Task: estimate the TASK result for zinc telluride (space group R3m).
Answer: theoretical direct band gap 2.611 eV
In the lab, ZnTe (F-43m) shows a band gap of 2.26 eV (bulk).

Q: What does HSE06 give for CuAg$_2$In (space group I4/mmm) (remark: without LO-TO splitting)?
A: The highest optical phonon frequency at Γ is 158 cm^-1.

Q: What does r²SCAN+SOC give for Zr2Ge (space group P4/nmm)?
A: The volume is 20.2 Å3/atom.

Task: estimate the HSE06 result for SrIrRhB$_2$ (space group I$\bar{4}$m2).
Answer: theoretical energy gap 0.00 eV

Task: estimate the BLYP result for InTaO4 (space group Cmmm) (+4.5% shear strain between [010] and [100]).
Answer: E(ε) − E(0) 2.321 meV/atom and shearing stress 1.203 GPa

Q: What does GGA-PBEsol give for NaSr2TlCl6 (space group R3)?
A: The single-crystal elastic constant C33 is 26.40 GPa, the single-crystal elastic constant C44 is 9.37 GPa, the polycrystalline Poisson's ratio ν (Hill average) is 0.363, the polycrystalline longitudinal elastic wave velocity v$_l$ is 3.130 km s⁻¹, the isotropic aggregate V$_S$ is 1.450 km s⁻¹ and the Debye temperature from elastic constants is 155.2 K.

Q: What does PET-OMat-S+D3(BJ) (machine-learned potential) give for Sc2YAl2N5 (space group R3m) (+3% biaxial strain in the (0001) plane)?
A: The E(ε) − E(0) is 27.58 meV/atom and the average in-plane normal stress (+ tensile, − compressive) is 13.10 GPa.

Task: estimate the WC result for ScGaO3 (space group R-3c).
Answer: average electron effective mass 1.38 m0